| Crystal | Symmetry | System | Functional | Remark | Result |
|---|---|---|---|---|---|
| ZrHfO₄ | Pc | Fe(Hf) center, polar orthorhombic phase, Hf and Zr in alternate (001) planes, charge +1, spin 5/2, about C1 symmetry, nucleus: Zr with 7 O at 2.03 to 2.25 Å, 3.31 Å from the atom with the most spin | HSE06 | a lower, rearranged state exists | net spin on the atom (in its Voronoi cell) 0.003 electrons; net s spin on the atom (in its PAW sphere) 0.002 electrons; net p spin on the atom (in its PAW sphere) 0.001 electrons; net d spin on the atom (in its PAW sphere) 0.001 electrons |
| α-Al2O3 | R-3c | Ge on Al's site next to La on Al's site, charge 0, spin 1/2, about C1 symmetry, nucleus: O with 3 Al at 1.84 to 1.98 Å, 1 Ge at 2.15 Å and 1 La at 2.82 Å, 2.15 Å from the atom with the most spin | PBEsol on HSE06 geometries | this charge is never the stable one | isotropic ¹⁷O hyperfine coupling a -123 MHz; axial ¹⁷O hyperfine coupling b (A∥ = a + 2b) -20.6 MHz; quadrupole coupling eQVzz/h of ¹⁷O 1.58 MHz; net spin on the atom (in its Voronoi cell) 0.134 electrons |
| SiMe3Cl adsorbed on bare monoclinic ZrO2(001) | - | molecular adsorbate, areal density 0.93 nm⁻² | ωB97M-V//r2SCAN+rVV10 | not checked against measurements; the surface is metastable, as it has a lower form; at best metastable, as a reacted form is lower in r2SCAN+rVV10; a bond of the surface opens | adsorption energy (negative if bound) -1.40 eV |
| zinc-blende GaAs | F-43m | N on As's site next to a vacancy of Ga, charge -1, C3v symmetry, atom: the defect's N, with 3 Ga as neighbours | r2SCAN | the ground state's spin is unsure; the cell may be too small | single-atom (Einstein) wavenumber (stiffest axis, with all other atoms held) 588 cm-1; single-atom (Einstein) wavenumber (middle axis, with all other atoms held) 587 cm-1; single-atom (Einstein) wavenumber (softest axis, with all other atoms held) 263 cm-1 |
| 4H-SiC | - | (Hᵢ + Ga(Si)) complex, 4H polytype, charge -1, spin 1/2, on the quasi-cubic site of Si, about Cs symmetry, nucleus: Si with 4 C at 1.89 to 1.91 Å and 1 H at 2.00 Å, 2.0 Å from the atom with the most spin | HSE06 | this charge is never the stable one | net spin on the atom (in its Voronoi cell) 0.015 electrons; net s spin on the atom (in its PAW sphere) 0.004 electrons; net p spin on the atom (in its PAW sphere) -0.004 electrons; net d spin on the atom (in its PAW sphere) 0.012 electrons |
| W(OH)₃Cl₂ + H₂O → W(OH)₄Cl + HCl (gas-phase protonolysis) | - | - | r2SCAN-D4//ωB97X-D3(BJ) | the same calculation in ωB97M-V missed its lab check on transition metals' reaction enthalpies; strong spin-orbit coupling is left out | reaction enthalpy at 298 K 13.8 kJ/mol |
| amorphous In-Ga-Zn-O (In:Ga:Zn = 4:1:1) | - | In atom (neighbours O at 2.14, 2.16, 2.16, 2.21, 2.34 and 2.39 Å; nearest metal Zn at 3.07 Å; 2.65 Å from the defect) at interstitial H (charge +1; as a hydroxyl; nearest metals In at 2.5 Å, In at 2.6 Å, In at 2.6 Å, In at 2.7 Å and Ga at 2.8 Å) | r2SCAN | not checked against measurements; a learned potential made the glass; without the cell's charged background, about 0.2 eV higher per unit of positive charge; with the core hole its sign may differ | initial-state In 1s binding-energy shift (relative to its element's mean in the defect-free film) 0.56 eV; initial-state In 1s binding-energy shift (relative to the same atom without the defect) 0.38 eV |
| HfC | Fm-3m | Ru solute, chemical potentials bounded by the elemental phases or spontaneous vacancy formation, competing compounds not considered | r2SCAN | not checked against measurements | equilibrium activation energy of diffusion as an interstitial, from its most stable site (Hf-rich) 6.04 eV; equilibrium activation energy of diffusion as an interstitial, from its most stable site (C-rich) 7.49 eV |